B2AsSb [P-4m2, No. 115], -1% biaxial strain in the (001) plane by PBE → theoretical VBM–CBM gap 0.76 eV
Fe4CoNi3 [I4/mmm, No. 139], +3% uniaxial strain along [001] by PBE → theoretical VBM–CBM gap 0.00 eV
ordered Mg0.375Zn0.625O [P3m1, No. 156], P3m1 order with 12% unlike pairs by PBE → theoretical VBM–CBM gap 1.20 eV
ordered Sn0.125Ge0.125Si0.75 [R3m, No. 160], +1.2% biaxial strain in the (0001) plane by LDA → theoretical VBM–CBM gap 0.17 eV
KGeI3 [Pm-3m, No. 221] by r²SCAN → theoretical VBM–CBM gap 0.48 eV
Ta2O5 [I4/mmm, No. 139], at 10 GPa by HSE06@PBE → theoretical VBM–CBM gap 3.67 eV [lab value: Ta2O5 (phase not stated) at ambient pressure: band gap 4.2 eV (300 K)]
ordered Ga0.5Al0.5N [P3m1, No. 156] by PBE0 → theoretical VBM–CBM gap 4.66 eV
TiSnNbS6 [P3m1] by PBE+D3(BJ) → theoretical VBM–CBM gap 0.00 eV
NbW [R-3m, No. 166] by PW91 → theoretical VBM–CBM gap 0.00 eV
ZnAu2PbSn2 [R3m, No. 160] by LDA → theoretical VBM–CBM gap 0.00 eV
WTi3Si4 [Pmm2], +1% biaxial strain in the (010) plane, other dimensions held by PW91 → theoretical VBM–CBM gap 0.00 eV
orthorhombic SiSe2 [Ibam] by HSE06@PBE → theoretical VBM–CBM gap 2.60 eV [lab value: SiSe2 (phase not stated): band gap 2.4 eV]